First-principles data

* Ta$_{5}$Ga$_{13}$ [Cmmm]: DFT-r2SCAN tantalum 5d density of states at the Fermi energy per eV per tantalum atom 0.69, gallium 4s density of states at the Fermi energy per eV per gallium atom 0.014, gallium 4p density of states at the Fermi energy per eV per gallium atom 0.073